Simulation summary

According to r2SCAN, Zr3C (space group P3m1) has a density of 6.23 g/cm³, an energy above competing phases of 15 meV/atom, a cohesive energy of 6.71 eV/atom and a states at Fermi level of 0.40 per eV per atom.
At the r2SCAN level, Ag2NbO3 (space group R-3) shows a density of 6.74 g/cm³, an energy above competing phases of 15 meV/atom, a cohesive energy of 5.18 eV/atom and a states at Fermi level of 0.04 per eV per atom.
At the r²SCAN+rVV10 level, Mg2HfSe4 (space group Cmmm) shows a shear modulus of 34 GPa and a Young's modulus of 83 GPa.
At the r2SCAN level, the (001) surface of Ag(HF)(NO3) (space group P212121) shows a surface energy of 0.16 J/m².